{"formula": "tetragonal Y2IrPt3Al4", "sg": "P-4m2", "case": "neutral Pt-on-Ir antisite defect (Pt_Ir), supercell of 40 atoms", "xc": "MS0", "density of states within about 0.4 eV of the Fermi energy [states/eV per atom]": 0.520}
{"formula": "trigonal Ti6GeSi2", "sg": "P31m", "case": "Hf-on-Ti substitution (Hf_Ti) (11-fold site), 1/18 substitution", "xc": "r²SCAN+rVV10", "density of states within about 0.4 eV of the Fermi energy [states/eV per atom]": 0.615}
{"formula": "tetragonal IrCoNi4Al6", "sg": "I4mm", "xc": "TM", "density of states within about 0.4 eV of the Fermi energy [states/eV per atom]": 0.492}
{"formula": "Pd5HgAs", "sg": "P4/mmm", "xc": "optB88-vdW", "density of states within about 0.4 eV of the Fermi energy [states/eV per atom]": 0.434}
{"formula": "orthorhombic V13W3", "sg": "Amm2", "xc": "r²SCAN+SOC", "density of states within about 0.4 eV of the Fermi energy [states/eV per atom]": 1.363}
{"formula": "tetragonal ScPt2Ga7", "sg": "I4/mmm", "xc": "r²SCAN", "density of states within about 0.4 eV of the Fermi energy [states/eV per atom]": 0.257}
{"formula": "trigonal ZrVN2", "sg": "P3m1", "xc": "LDA (VWN)", "density of states within about 0.4 eV of the Fermi energy [states/eV per atom]": 0.616}
{"formula": "rhombohedral Zr4InTe8", "sg": "R-3m", "xc": "PBEsol", "density of states within about 0.4 eV of the Fermi energy [states/eV per atom]": 0.408}
{"formula": "Ca5MgGa2", "sg": "Fmmm", "xc": "LDA", "density of states within about 0.4 eV of the Fermi energy [states/eV per atom]": 0.938}
{"formula": "tetragonal Y2BiO2", "sg": "I4/mmm", "case": "In-on-Bi substitution (In_Bi), doped with 11.1% indium", "xc": "r²SCAN", "remark": "doubtful", "density of states within about 0.4 eV of the Fermi energy [states/eV per atom]": 0.149}
{"formula": "Ti5Ta5W2", "sg": "C2/m", "case": "neutral Ti-on-Ta antisite (site 1 of 3), 36-atom cell", "xc": "r²SCAN", "density of states within about 0.4 eV of the Fermi energy [states/eV per atom]": 1.296}
{"formula": "cubic MnRu2As", "sg": "Fm-3m", "xc": "r²SCAN", "density of states within about 0.4 eV of the Fermi energy [states/eV per atom]": 0.515, "DOS spin polarization near EF [%]": 88.95, "maximum local spin moment [Bohr magnetons]": 3.654}
{"formula": "PdPtCo2Ge2", "sg": "P4mm", "case": "Ga substituting for Ge (next to 4 Co, 1 Pd and 4 Pt), 1 in 8", "xc": "HSE06", "density of states within about 0.4 eV of the Fermi energy [states/eV per atom]": 0.231, "DOS spin polarization near EF [%]": -5.43, "net spin magnetisation per cell [Bohr magnetons]": 9.689, "maximum local spin moment [Bohr magnetons]": 1.512}
{"formula": "ZrPd5As", "sg": "P4/mmm", "case": "Ti substituting for Zr, 1 in 4", "xc": "r²SCAN", "density of states within about 0.4 eV of the Fermi energy [states/eV per atom]": 0.413}
{"formula": "cubic Y2NiZn", "sg": "Fm-3m", "case": "Cu-on-Ni substitution (Cu_Ni), doped with 25% copper", "xc": "HSE06", "density of states within about 0.4 eV of the Fermi energy [states/eV per atom]": 0.551}
{"formula": "Hf12Al3Sn", "sg": "P4/mmm", "case": "neutral Hf vacancy (site 1 of 5), 32-atom cell", "xc": "PBEsol", "density of states within about 0.4 eV of the Fermi energy [states/eV per atom]": 0.831}